- α-aluminum oxide, Zn(i) center: DD-RSH-CAM minimum Zn–O interatomic distance in charge state +2 1.97 angstrom, minimum Zn–O interatomic distance in charge state 0 2.06 angstrom, minimum Zn–O interatomic distance in charge state -2 1.96 angstrom, minimum Zn–O interatomic distance in charge state -4 1.96 angstrom
- K2Au3 [Immm], r2SCAN structure, axes a < b < c: PBEsol + Boltzmann transport with a constant relaxation time (remark: the same calculation in r2SCAN missed its lab check on Hall coefficients for a constant mean free path; a component's sign depends on the scattering that is assumed; so anisotropic that a polycrystal's value can lie far from the mean) normal Hall coefficient at 295 K (low field along a, negative for n-type conduction) -3.58 ×10⁻¹⁰ m³/C, ordinary R_H at 295 K (H ∥ b, low-field limit, negative if electron-like) -4.63 ×10⁻¹⁰ m³/C, weak-field ordinary Hall constant at 295 K for a c-axis field (positive if hole-like) 0.120 ×10⁻¹⁰ m³/C, ordinary ⟨R_H⟩ (295 K, B → 0, orientation average) -2.70 ×10⁻¹⁰ m³/C
- gaseous B(NH3), name: ammineboron: ωB97X-D3(BJ) (remark: the neutral has a lower form) internuclear separation R(B–N) 1.723 angstrom
- monoclinic IGZO [P2/m], Hf(In)-Va(Ga) associate, Ga and Zn ordered in rows, charge -1, spin 1/2, on the In site with 6 O at a mean 2.19 Å, about C1 symmetry, nucleus: O with 2 Ga at 1.89 to 1.91 Å and 1 Zn at 2.00 Å, 2.59 Å from the atom with the most spin: DD-PBE0 on HSE06 geometries ¹⁷O isotropic hyperfine coupling constant -7.19 MHz, ¹⁷O axial hyperfine parameter b with A∥ = a + 2b -6.89 MHz, ¹⁷O C_Q 5.00 MHz, Voronoi spin population of the atom 0.035 electrons
- freestanding (011)-oriented ZrO2 thin film 8 cation layers thick, cut from the ferroelectric orthorhombic Pca2_1 phase, polar axis c, with 1 H2O taken up on each face per 38 Å² cell: r2SCAN+rVV10 (remark: not checked against measurements; it may have no barrier to the lower form; only metastable) Δd_7,8/d_bulk (cation layers counted from the positive-polarization face) -11.1 %
- amorphous Si3N4 with 4.3×10¹⁴ cm⁻² NH2 and 4.3×10¹⁴ cm⁻² NH, reaction N-H* + Hf(NMe2)4 → N-Hf(NMe2)3* + HNMe2 (Hf(NMe2)4 = tetrakis(dimethylamido)hafnium) at a full inhibitor layer of pivalic acid (bound by tBuCOOH + NH2* → C5H9O2* + NH3; 3.4 per nm²), 1.16 nm² cell, gas at 10 Pa: transition-state theory on r2SCAN+rVV10 (remark: not checked against measurements; from a constrained structure, not a true saddle; its edge-sharing tetrahedra may be unusually reactive; one patch of a glass that a learned potential made; the slab has a lower form; with estimated vibrations) log10(A / s⁻¹) for the reaction from the adsorbed state at 250 °C 8.6, lg(k/s⁻¹) for the reaction starting from the adsorbed state, 250 °C -79.1
- wurtzite AlN in which Ca replaces 4.17% of the cations and O replaces 4.17% of the anions, stress-free, one quasi-random Al46Ca2N46O2 cell: DFT-LDA (remark: not checked against measurements) lattice constant a 3.114 angstrom, c 4.958 angstrom
- gas-phase reaction Al(N(CH3)2)2Cl → Al(N(CH3)2)(CH3N)Cl + CH3: a collision-limit estimate on CCSD(T)//PBE0-D3(BJ) with Lindemann falloff (remark: not checked against measurements) log10 of the upper limit to the rate constant in s⁻¹ at 300 °C in 100 Pa of N2 -13.3